Simulation summary

Q: What does GGA-PBEsol give for BeTe₂Zn (space group No. 160) (+1.2% (0001) biaxial strain)?
A: The volume is 25.4 Å³/atom.